Computed values

r²SCAN gives monoclinic C4 Hf4 Zr1 in C2/m, #12 a formation energy of -1.00 eV/atom.

r2SCAN+rVV10 predicts that BaInSb in P4/nmm has a formation energy of -0.72 eV/atom.

r2SCAN+rVV10 predicts that KAg2AsSe4 in I222 has a formation energy of -0.40 eV/atom.

r2SCAN+rVV10 gives monoclinic Ba2 Cl6 Mg1 in P21/c, #14 a formation energy of -2.76 eV/atom.

r²SCAN predicts that tetragonal Al4 Ge2 Pd1 Tb2 in I4/mmm, #139 has a formation energy of -0.73 eV/atom.

r²SCAN predicts that triclinic Hf7 O16 Ti1 in P1, #1 has a formation energy of -3.70 eV/atom.

r2SCAN+rVV10 predicts that rhombohedral In2 Se1 Te2 in R-3m, #166 has a formation energy of -0.43 eV/atom.

r²SCAN predicts that hexagonal Ga1 In1 O5 Zn2 in P63/mmc, #194 has a formation energy of -1.82 eV/atom.

r2SCAN+rVV10 gives orthorhombic Bi1 Cd1 Rb1 Te3 in Cmcm, #63 a formation energy of -0.66 eV/atom.

DFT-LDA predicts that Ti2MoPb in P4/mmm has a formation energy of -0.16 eV/atom.

HSE gives monoclinic Li1 Mo1 O6 V1 in Cm, #8 a formation energy of -2.16 eV/atom.

GGA-PBEsol predicts that tetragonal Pd2 Rh1 in I4/mmm, #139 has a formation energy of 0.08 eV/atom.

r²SCAN gives cubic Cu4 Gd1 Li1 in F-43m, #216 a formation energy of -0.16 eV/atom.

r²SCAN gives Cu16Fe9Si7Se32 in C2 a formation energy of -0.37 eV/atom.

r²SCAN gives Ba7ZnGa32O56 in C2 (no spin) a formation energy of -2.23 eV/atom.

r²SCAN gives orthorhombic Co11 Sm1 Ti1 in Imm2, #44 a formation energy of -0.09 eV/atom.